DFT results

At the r2SCAN level, H4Na2Zn (space group P-42_1c, No. 114) shows a density of 1.85 g/cm³ and a cohesive energy of 2.08 eV/atom.
According to r²SCAN+rVV10, PaSbTe (space group I4/mmm, No. 139) has a density of 9.38 g/cm³, an energy above competing phases of 24 meV/atom, a cohesive energy of 4.89 eV/atom and a states at Fermi level of 0.77 per eV per atom.
According to r²SCAN+U, O5V3 (space group P-1, No. 2) has a density of 4.69 g/cm³. In the lab, O5V3 (P2/c) shows a density of 4.73 g/cm³.
At the r2SCAN level, FeGaLa2O6 (space group R-3, No. 148) shows a density of 6.91 g/cm³, an energy above competing phases of 18 meV/atom and a cohesive energy of 6.10 eV/atom.
According to r2SCAN, MgMnS2 (space group Pnnm, No. 58) has a density of 3.40 g/cm³, an energy above competing phases of 50 meV/atom and a cohesive energy of 4.06 eV/atom.
According to r2SCAN, Ba3Li4Sn8 (space group C2/m, No. 12) has a density of 5.39 g/cm³, an energy above competing phases of -6 meV/atom, a cohesive energy of 3.16 eV/atom and a states at Fermi level of 0.14 per eV per atom.
At the r2SCAN level, Co3CuO12Ru4 (space group Im-3, No. 204) shows a density of 6.91 g/cm³, an energy above competing phases of 154 meV/atom, a cohesive energy of 4.91 eV/atom and a states at Fermi level of 0.20 per eV per atom.
At the r²SCAN+rVV10 level, F4Lu2O2Sr (space group Pm, No. 6) shows a density of 8.34 g/cm³, an energy above competing phases of 170 meV/atom and a cohesive energy of 6.32 eV/atom.